Simulation summary

- Hf2CoN2 (I4/mmm, no. 139), (001) face, film 11.6 angstroms in thickness: rMS-RPBEl density of states within about 0.2 eV of the Fermi level 0.379 states/eV per atom
- GaAl3SbPAs2 (Amm2, no. 38): PBEsol hole mass (harmonic mean over directions) 0.172 m_e, shear modulus (Hill average) 38.33 GPa, Young's modulus (Hill average) 97.02 GPa, highest zone-centre vibration of the computed cell 391.5 cm⁻¹, energy of mixing from GaAl3P2As2 and GaAl3Sb2As2 in the Amm2 structure 11.10 meV/atom, Poisson's ratio (Hill average) 0.266
- PdAgF4 (P2_1/c, no. 14), (001) face, film 5.6 angstroms in thickness: WC (remark: doubtful: a missing or small moment may come from starting with too little spin, or none) density of states within about 0.2 eV of the Fermi level 1.048 states/eV per atom
- Ag4Cu (Pmmm, no. 47), (110) face, film 6.8 angstroms in thickness: HSE06 theoretical band gap 0.00 eV
- Hf3Si (I-4, no. 82): MS-PBEl (remark: doubtful: it includes the strain energy of another functional's geometry) energy of formation -0.48 eV/atom
- WMo2ReSe8 (Pm), sheet, 3 layers: r2SCAN+D3(BJ) theoretical band gap 0.00 eV
- Zn2In3 (P4/mbm, no. 127): PET-OMat-S (machine-learned potential) bulk modulus 35 GPa
- Ti2RuNiGe2 (Pmn2_1, no. 31): r²SCAN lattice constant a 3.820 Å, lattice constant b 6.288 Å, lattice constant c 7.250 Å, density 7.641 g/cm³, mean distance to the nearest neighbour 2.493 Å, shortest distance between two atoms 2.397 Å
- BaAgZn2 (R-3m, no. 166), (11-20) face, film 9.0 angstroms in thickness: PBEsol density of states within about 0.2 eV of the Fermi level 0.685 states/eV per atom
- Zr2CrTi2Mn (Cmcm, no. 63): HISS (remark: doubtful: it relaxed to a cell whose proportions differ from the given one's by over 8%) density of states within about 0.4 eV of the Fermi level 0.613 states/eV per atom
- Pt3Ni4Ge4 (P3m1, no. 156), Vac_{Pt}⁰ defect (14-fold site), 33-atom cell, chemical potentials of the pure elements: BEEF-vdW (remark: doubtful: it includes the strain energy of another functional's geometry) defect formation energy 0.52 eV
- Sc2Zr2Ag (I4/mmm, no. 139), Vac_{Zr}⁰ defect, 25-atom cell, chemical potentials of the pure elements: SevenNet-0 (machine-learned potential) defect formation energy 1.42 eV
- Cs2Pt3Se4 (Fmmm, no. 69), P_{Se} defect, 1/16 substitution: r2SCAN+D3(BJ) substitution energy 0.95 eV
- TiRu2Si, (110) film, about 15 Å thick: HSE06 theoretical band gap 0.00 eV
- cesium iodate (CsIO3) (Pmn2_1, no. 31), (100) face, film 13.1 angstroms in thickness: HSE06 electron affinity 2.06 eV
- In2HfSiO7 (Cm), (010) surface, 8.8 Å film: mBEEF theoretical smallest direct gap 3.273 eV
- vanadyl molybdate (VMoO5) (P4/n, no. 85), Te_{Mo} defect, 1/4 substitution: PBEsol density of states within about 0.4 eV of the Fermi level 0.239 states/eV per atom, net spin moment of the cell 0.000 μB, largest spin moment on one atom 0.000 μB
- In3AlP4 (R-3m, no. 166), H_{i}⁰ defect, 32-atom cell, chemical potentials of the pure elements: HSE06 (remark: doubtful: it includes the strain energy of another functional's geometry) defect formation energy -0.15 eV
- YNb2Ru3 (P4/mmm, no. 123), Nb_{i}⁰ defect, 24-atom cell, chemical potentials of the pure elements: LDA (remark: doubtful: it includes the strain energy of another functional's geometry) defect formation energy 4.38 eV
- RuPdGa2 (Fm-3m, no. 225): PET-OMat-S (machine-learned potential) lowest optical phonon at the zone centre (negative if imaginary) 146.9 cm⁻¹
- Pt8AgAu (P2/m, no. 10): PBEsol theoretical band gap 0.00 eV
- NbSn4S6Se4 (P3m1, no. 156), Bi_{Se} defect (site 3 of 4), 1/12 substitution: r²SCAN (remark: doubtful: it includes the strain energy of another functional's geometry) substitution energy 1.50 eV
- InAl3As2Sb2 (R3m, no. 160), (11-20) face, film 6.4 angstroms in thickness: HSE06 theoretical band gap 0.75 eV
- La2YSc (Cm): LDA density of states within about 0.4 eV of the Fermi level 1.388 states/eV per atom
- Sr2MgRh4As3 (C222, no. 21), Al_{As} defect (4-fold site), 1/9 substitution: PBEsol substitution energy 0.40 eV
- FeNi3P2 (C2/c, no. 15), (110) face, film 13.5 angstroms in thickness: r²SCAN surface energy 1.47 J/m2
- Rb2NbF6 (P-3m1, no. 164), O_{F} defect, 1/18 substitution: PBEsol (remark: doubtful: it relaxed to a cell whose proportions differ from the given one's by over 8%) density of states within about 0.4 eV of the Fermi level 0.711 states/eV per atom
- CrRh5 (P-62m, no. 189), (10-10) face, film 16.0 angstroms in thickness: optB88-vdW theoretical band gap 0.00 eV
- HfSbTe (C2/m, no. 12), Vac_{Hf}⁰ defect, 30-atom host supercell: r²SCAN density of states within about 0.4 eV of the Fermi level 0.323 states/eV per atom
- RbMgIrCl6 (P312), neutral Cl vacancy, 27-atom cell, from the pure elements: PBEsol defect formation energy 3.01 eV
- NaLiSeO4 (I-4, no. 82), (100) face, film 5.3 angstroms in thickness: HSE06 theoretical band gap 6.19 eV
- Pd2Ni3 (R-3m, no. 166): MACE-MPA-0 (machine-learned potential) elastic constant C44 60.87 GPa, Poisson's ratio (Hill average) 0.333, longitudinal speed of sound in a polycrystal 5.236 km/s, transverse speed of sound in a polycrystal 2.620 km/s, elastic Debye temperature 373.2 K